Computed values

* Mg3Au2Pb (P4/mmm): r2SCAN meta-GGA first-neighbor distance r(Mg–Au) 2.83 Å, Pb–Pb nearest-neighbor distance 3.31 Å
* Mg8Ir2Ag (C2/m): r2SCAN meta-GGA optical absorption per unit volume of a small spherical particle in water between 400 and 700 nm 17 μm²/μm³, optical absorption per unit volume of a small spherical particle in water between 700 and 1350 nm 5.0 μm²/μm³
* monoclinic La-Ir-In compound La8Ir2In (C2/m): r2SCAN meta-GGA calculated VBM–CBM gap 0.0 eV
* monoclinic sodium technetium oxide Na5TcO6 (C2/m): r2SCAN meta-GGA electron effective mass along b 1.8 m_0, electron effective mass at 7° from the normal to the bc plane 1.8 m_0, electron effective mass at 7° from the c axis 3.1 m_0
* triclinic C12H11IO4 (P-1): r²SCAN+rVV10 second-order elastic constant C11 18.5 GPa, second-order elastic constant C12 4.5 GPa, second-order elastic constant C13 1.4 GPa, second-order elastic constant C22 41.0 GPa, second-order elastic constant C23 6.7 GPa, second-order elastic constant C33 27.7 GPa
* triclinic Li4Cr3Sn2V3O16 (P1): r²SCAN+U V 3d electron count per atom (filled states) 3.0, V 3d-band center vs. VBM (occupied states) -3.35 eV, O 2p electron count per atom (filled states) 5.0, O 2p-band center vs. VBM (occupied states) -4.05 eV
* monoclinic lithium barium bismuth sulfide LiBaBiS3 (P21/m): r2SCAN meta-GGA non-SOC r2SCAN band gap 2.14 eV
* Rb2EuCl5 (Pnma): r²SCAN+rVV10 ΔHf -2.4 eV atom⁻¹